Computed values

We ran r2SCAN on orthorhombic Nb2CuZn3Ga2 (#69) (spin-orbit: if heavy) and found that its resistivity at 300 K of a square wire 8 nm wide in r2SCAN, with any correction for spin-orbit coupling is 26.9 μΩ cm.